Within transition-state theory on HSE06-D3(BJ)//r2SCAN+rVV10, tricarbonyl(trimethylenemethane)ruthenium adsorbed on a full inhibitor layer of methanesulfonic acid (bound by MeSO3H + OH* → CH3SO3* + H2O; 3.4 per nm²), less one molecule per cell, on amorphous SiO2 surface bearing 4.1 OH groups per nm² (1.45 nm² surface unit cell) (remark: not checked against measurements; one patch of a glass that a learned potential made; the slab has a lower form; with estimated vibrations) is found to have a Arrhenius activation energy of molecular desorption (250 °C) of 0.77 eV, a log10 of the rate constant of molecular desorption in s⁻¹ (150 °C) of 8.3, a log10 of the rate constant of molecular desorption in s⁻¹ (250 °C) of 10.1 and a log10 of the rate constant of molecular desorption in s⁻¹ (350 °C) of 11.3.